Computed values

monoclinic hafnium oxide (P2$_1$/c), Zr-W pair (Zr$_{Hf}$–W$_{Hf}$), charge 0, spin 1, about C1 symmetry, nucleus: W with 7 O at 2.02 to 2.20 Å, part of the defect and with the most spin by PBEsol on HSE06 geometries => net spin on the atom (in its Voronoi cell) 1.375 electrons
4H-silicon carbide, Be on the C site (Be$_{C}$), 4H polytype, charge +3, spin 1/2, on the quasi-cubic site of C, about C1 symmetry, nucleus: Si with 3 C at 1.82 to 1.89 Å and 1 Be at 2.24 Å, 3.4 Å from the atom with the most spin by DD-PBE0 on HSE06 geometries => net spin on the atom (in its Voronoi cell) 0.172 electrons
zinc-blende gallium arsenide (F-43m), H-O pair (H$_{i}$–O$_{As}$), charge +1, spin 1/2, about Cs symmetry, nucleus: Ga with 1 H at 2.26 Å and 3 As at 2.43 to 2.45 Å, with the most spin by r2SCAN on HSE06 geometries (remark: this charge is never the stable one) => net spin on the atom (in its Voronoi cell) 0.290 electrons
HZO (HfZrO$_4$) (Pc), vacancy-Al pair (v$_{O}$–Al$_{Zr}$), polar orthorhombic phase, Hf and Zr in alternate (001) planes, charge 0, spin 1/2, on the O site with 2 Hf and 2 Zr at a mean 2.19 Å, about C1 symmetry, nucleus: Zr with 6 O at 2.04 to 2.24 Å, with the most spin by r2SCAN on HSE06 geometries => net spin on the atom (in its Voronoi cell) 0.346 electrons
hexagonal La2O3 (P-3m1), Y on La's site next to Y on La's site, charge -1, spin 1/2, about C1 symmetry, nucleus: La with 7 O at 2.34 to 2.93 Å, 3.79 Å from the atom with the most spin by r2SCAN on HSE06 geometries (remark: the defect's images may have set the spin's place) => net spin on the atom (in its Voronoi cell) 0.087 electrons
monoclinic zirconia (P2$_1$/c), H-Ta pair (H$_{i}$–Ta$_{Zr}$), charge +1, spin 1/2, about C1 symmetry, nucleus: Zr with 7 O at 2.05 to 2.28 Å, 3.43 Å from the atom with the most spin by r2SCAN on HSE06 geometries (remark: this charge is never the stable one) => net spin on the atom (in its Voronoi cell) 0.008 electrons
diamond cubic Si (Fd-3m), Bi on Si's site, charge 0, spin 1/2, about Td symmetry, nucleus: Si with 3 Si at 2.33 Å and 1 Bi at 2.63 Å, with the most spin, mean of 4 alike by r2SCAN on HSE06 geometries (remark: the cell is far too small for this state) => net spin on the atom (in its Voronoi cell) 0.054 electrons
zinc-blende SiGe, F-B pair (F$_{i}$–B$_{Si}$), an ordered alloy, charge -1, spin 1/2, about C3v symmetry, nucleus: Si with 4 Ge at 2.40 to 2.41 Å, 5.97 Å from the atom with the most spin, mean of 6 alike by PBEsol on HSE06 geometries (remark: this charge is never the stable one; probably depends on the cell's size) => net spin on the atom (in its Voronoi cell) 0.009 electrons
HfSiO4 (I41/amd), Al on Si's site next to Y on Hf's site, charge -1, spin 1/2, about Cs symmetry, nucleus: Hf with 8 O at 2.02 to 2.30 Å, 4.47 Å from the atom with the most spin by DD-PBE0 on HSE06 geometries => net spin on the atom (in its Voronoi cell) -0.001 electrons
zinc-blende gallium phosphide, Li on the Ga site (Li$_{Ga}$), charge -1, spin 1/2, about C3v symmetry, nucleus: Ga with 4 P at 2.31 to 2.38 Å, 4.6 Å from the atom with the most spin, mean of 6 alike by DD-PBE0 on HSE06 geometries => net spin on the atom (in its Voronoi cell) 0.000 electrons